Computed values

compound  space group  case  theory  substitution energy [eV]
Ti4Mo2Ge5  C2/c  As-for-Ge substitution (next to 2 Ge, 4 Mo and 5 Ti), 1 in 20  SevenNet-0 (machine-learned potential)  -0.30